In2Ga2P3As (R3m, rhombohedral), In_Ga⁰ defect (next to 1 As and 3 P), pure-element reservoirs, 32-atom supercell | DFT (r2SCAN) | energy of formation 0.11 eV
HfPtSe2Te2, sheet | r2SCAN+D3(BJ)-ATM (remark: doubtful) | work function 4.35 eV
LiScO2 (P41212, tetragonal), (001) face, d_slab = 8.2 Å | rigid-ion Morse (force field) | surface energy σ 1.32 J m-2
Ti2GaAl (P4/mmm), (110) surface, 8.0 Å film | PET-OMat-S (machine-learned potential) | surface energy σ 1.48 J m-2
KRb3Se2Br6Cl6 (R3m) | PBE+D3(BJ) (remark: doubtful) | electron band mass 0.46 m₀
InGaSSe (R3m, rhombohedral), sheet, 3-layer-thick film | PBE+D3 (remark: doubtful: the cell may not be fully relaxed) | VBM depth below vacuum 5.57 eV
TiNbB2 (Amm2, orthorhombic), V_Nb⁰ defect, pure-element reservoirs, 28-atom supercell | PET-MAD-S 1.6 (machine-learned potential) | energy of formation 4.93 eV
W2MoGeSi5 (Cm) | DFT (PBEsol) | heat of formation -0.42 eV per atom
Rb2LiFeF6 (P-3m1, trigonal) | DFT (PBE) | G_VRH 6.06 GPa | Young's modulus (Voigt–Reuss–Hill average) 16.73 GPa
IrPtSi2 (P21/m, monoclinic) | DFT (PBEsol) | mean density of states in a window of roughly ±0.2 eV centred on EF 0.136 states/eV per atom
beta-Si3N4 (P63/m, hexagonal), V_N⁰ defect (site 1 of 2), 28-atom supercell | DFT (PBE) | calculated largest energy gap near the Fermi level 1.141 eV | calculated HOMO-LUMO energy gap ΔEHL 0.000 eV [observed: undoped Si3N4 (amorphous): band gap = 5.0 eV (298 K)]
Cs2Ni3Se4 (Fmmm, orthorhombic), V_Ni⁰ defect (site 2 of 2), 36-atom supercell | DFT (PBE) | average outward relaxation of the first-neighbor shell around the defect 0.118 angstrom | largest displacement magnitude among host-lattice atoms 0.149 angstrom